First-principles data

r²SCAN+SOC gives orthorhombic Pd2Ca2Si (space group Fdd2) a density of states within about 0.4 eV of the Fermi level of 0.373 states/eV per atom.
PBEsol predicts that Sn substituting for Pt in Pt2Si (space group I4/mmm) (1 in 16) has a density of states within about 0.4 eV of the Fermi level of 0.368 states/eV per atom.
r²SCAN+rVV10 gives monoclinic GaIr2 (space group P2/m) a density of states within about 0.4 eV of the Fermi level of 0.512 states/eV per atom.
r2SCAN gives bismuth on the tin site (site 1 of 3) in orthorhombic Sn4Zn3CuBa2 (space group C222) (1 in every 12 substituted) a density of states within about 0.4 eV of the Fermi level of 0.316 states/eV per atom.
r2SCAN gives iron on the cobalt site (site 4 of 8) in trigonal CuNiCo4 (space group P3m1) (doped with 4.17% iron) a density of states within about 0.4 eV of the Fermi level of 0.743 states/eV per atom, a spin polarisation near the Fermi level of -63.45 %, a net spin moment of the cell of 47.42 μB and a largest spin moment on one atom of 2.837 μB.
mBEEF predicts that germanium on the gallium site (next to 4 Bi and 4 Ga) in tetragonal BiGa3 (space group P4mm) (1 in every 24 substituted) has a density of states within about 0.4 eV of the Fermi level of 0.427 states/eV per atom.
HSE06 predicts that monoclinic AgPt2Mo9 (space group P2/m) has a density of states within about 0.4 eV of the Fermi level of 0.608 states/eV per atom.
PBEsol predicts that orthorhombic Ga3Pt4La2Si (space group C222) has a density of states within about 0.4 eV of the Fermi level of 0.528 states/eV per atom.